Formula  Symmetry  System  Method  Remark  Result
AsB$_{6}$N$_{3}$P$_{2}$ (10$\bar{1}$0)  P31m, no. 157  13.0 Å thick  DFT-PBE  doubtful: it includes the strain energy of another functional's geometry  surface formation energy -0.47 J m-2
CdCl$_{4}$Ni  C2/m, no. 12  2D slab, thickness of 2 layers  HSEsol  -  electron affinity 4.38 eV